First-principles data

When hexagonal TaHfB4(11-20) (space group P6/mmm) (9.3 Å film) is calculated with rMS-RPBEl (remark: doubtful: it includes the strain energy of another functional's geometry), the surface formation energy is 2.74 J m⁻².
When the (110) surface of ScNiSn (space group F-43m) (10.8 Å film) is calculated with vdW-DF-cx (remark: doubtful: it includes the strain energy of another functional's geometry), the surface formation energy is 1.52 J m⁻².
We ran r2SCAN on the (101) surface of Sc6C2Bi3 (space group I4/mmm) (8.7 Å film) and found that its surface formation energy is 0.98 J m⁻².
We ran r2SCAN on the (010) surface of Au2Cu (space group Pnma) (8.0 Å film) (remark: doubtful: it includes the strain energy of another functional's geometry) and found that its surface formation energy is 1.15 J m⁻².
When tetragonal AuZr8(110) (space group I4/mmm) (13.5 Å film) is calculated with HSE06 (remark: doubtful: it includes the strain energy of another functional's geometry), the surface formation energy is 1.78 J m⁻².
When orthorhombic PdRbCsSe2(100) (space group Imm2) (7.6 Å film) is calculated with PBEsol, the surface formation energy is 0.59 J m⁻².
We ran MACE-MPA-0 (machine-learned potential) on the (100) surface of IrCuZnGa (space group I-4m2) (7.6 Å film) and found that its surface formation energy is 1.25 J m⁻².
When trigonal Cu2SrSe2(10-11) (space group P-3m1) (9.5 Å film) is calculated with MACE-MPA-0 (machine-learned potential), the surface formation energy is 0.22 J m⁻².